τ4-FeAl3Si2 (010) surface [No. 60], spin-restricted; r2SCAN meta-GGA; work function 4.32 eV